When Ir3MgNb2 in P4/mmm, #123 is calculated with DFT-PBEsol (remark: without LO-TO splitting), the highest zone-center phonon frequency is 316 cm⁻¹.
When PbSi5 in C2/m, #12 ((001) plane strained biaxially by +1.2%) is calculated with DFT-HSE06, the calculated band gap is 0.64 eV.